Computed values

Task: estimate the PBEsol result for WMoRuO$_{9}$ [P4mm] (-1% biaxial strain in the (110) plane).
Answer: out-of-plane strain normal to (110) 0.796 %

Q: What does r2SCAN give for tetragonal Cu$_{2}$CdGeSe$_{4}$ (-0.75% biaxial strain in the (110) plane)?
A: The out-of-plane strain normal to (110) is 0.618 %.

Q: What does r2SCAN give for TaMoN [P4/nmm] (-0.75% biaxial strain in the (110) plane)?
A: The out-of-plane strain normal to (110) is 0.409 %.

Task: estimate the PBEsol result for Cr$_{2}$FeRuN [P4/mmm] (+1% biaxial strain in the (110) plane).
Answer: out-of-plane strain normal to (110) -0.684 %

Q: What does r2SCAN give for tetragonal PbVO$_{3}$ (-0.8% biaxial strain in the (110) plane)?
A: The out-of-plane strain normal to (110) is 0.302 %.

Q: What does LDA give for InLiO [P4/mmm] (+1.6% biaxial strain in the (110) plane)?
A: The out-of-plane strain normal to (110) is -1.658 %.

Q: What does PBE give for BaSrHf2O6 [I-42m] (-1% biaxial strain in the (110) plane)?
A: The out-of-plane strain normal to (110) is 0.554 %.

Q: What does PBEsol give for FePt$_{2}$Ni$_{9}$ [P4/mmm] (+1% biaxial strain in the (110) plane)?
A: The out-of-plane strain normal to (110) is -0.709 %.